First-principles data

Task: estimate the r2SCAN shifted to the HSE06 gap + spin-orbit coupling result for CsRbAu2 in Amm2.
Answer: refractive index extrapolated to infinite wavelength 3.13, high-frequency dielectric constant 9.78, n(589 nm) 2.73, static electronic birefringence 1.159, double refraction for 589 nm light 0.665 and E<sub>onset</sub> (direct absorption, α = 1/μm) 0.44 eV

Q: What does DFT (r2SCAN) give for Pd5Pt in C2/m?
A: The density of states at the Fermi level with spin-orbit coupling is 1.66 per eV per atom.

Q: What does r2SCAN+U give for Ca<sub>2</sub>NiTe<sub>4</sub>O<sub>10</sub>Cl<sub>2</sub> in P-1?
A: The C<sub>45</sub> is 2.2 GPa, the C<sub>46</sub> is 5.7 GPa and the C<sub>56</sub> is 4.6 GPa.

Q: What does r2SCAN + spin-orbit coupling give for VNi<sub>3</sub>Pd<sub>12</sub> in P4/mmm?
A: The magnetocrystalline anisotropy K is -0.47 MJ/m³, the magnetocrystalline anisotropy (MCA) is -0.17 meV per magnetic atom and the spin magnetization is 0.22 T.

Q: What does DFT (r2SCAN) give for HfCoPdZn in F-43m?
A: The interband contribution to ε<sub>2</sub> at 0.5 eV is 47, the interband contribution to ε<sub>2</sub> at 0.75 eV is 37, the interband contribution to ε<sub>2</sub> at 1 eV is 30, the interband contribution to ε<sub>2</sub> at 1.25 eV is 29, the interband contribution to ε<sub>2</sub> at 1.5 eV is 24 and the interband contribution to ε<sub>2</sub> at 2 eV is 17.

Q: What does DFT (r2SCAN) give for Co<sub>3</sub>Ir<sub>2</sub> in C2/m?
A: The average Bader charge of Co is 0.37 e and the average Bader charge of Ir is -0.55 e.

Q: What does r2SCAN+rVV10 give for NaBeCl<sub>3</sub> in P-1?
A: The energy offset between the first and second valence bands is 0.00 eV.

Task: estimate the DFT (r2SCAN) result for LaNiGa<sub>2</sub> in Cmmm.
Answer: unscreened plasma frequency 3.93 eV, rms electron group velocity at E<sub>F</sub> 4.28 ×10⁵ m/s, ρλ 14.3 ×10⁻¹⁶ Ω m², smallest intraband plasma frequency 1.96 eV, Drude plasma energy (maximum over directions) 4.69 eV and resistivity–mean free path product along the best axis 9.81 ×10⁻¹⁶ Ω m²

Q: What does r2SCAN+rVV10 give for C<sub>16</sub>H<sub>16</sub>CuN<sub>2</sub>O<sub>10</sub> in P-1?
A: The size of the Cu NMR quadrupolar coupling C<sub>Q</sub> is 87.2 MHz and the highest ν<sub>NQR</sub>(Cu) is 44.1 MHz.

Q: What does DFT (r2SCAN) give for Pd<sub>5</sub>BiSb in P4/mmm?
A: The d<sub>NN</sub>(Pd–Sb) is 2.64 Å, the d<sub>NN</sub>(Pd–Bi) is 2.92 Å and the distance between nearest palladium atoms is 2.92 Å.

Q: What does DFT (r2SCAN) give for LaAgAs in P63/mmc?
A: The total magnetic moment per atom is 0.11 μ_B/atom.

Task: estimate the r2SCAN+U result for CsCr(CO<sub>3</sub>)<sub>2</sub> in R-3.
Answer: m<sub>h</sub>* (ab plane) 4.5 m0 and m*<sub>h</sub>,∥c 31 m0